compound	case	method	remark	net s spin on the atom (in its PAW sphere) [electrons]	net p spin on the atom (in its PAW sphere) [electrons]	net d spin on the atom (in its PAW sphere) [electrons]
low-density non-crystalline InGaZnO4 (mass density 5.53 g/cm³)	In atom (neighbours O at 2.10, 2.17 and 2.28 Å; nearest metal Zn at 3.33 Å; 2.19 Å from the defect) with the most spin in its sphere at an O vacancy holding one H (charge 0; as H on metal; the missing O was bonded to 2 In and 1 Zn; nearest metals Zn at 1.9 Å, In at 2.2 Å, In at 2.2 Å, In at 3.2 Å and Zn at 3.2 Å)	LAK on r2SCAN geometries	a learned potential made the glass; it may ionize in a larger cell; this form is never the stable one in HSE06	0.279	0.082	-0.010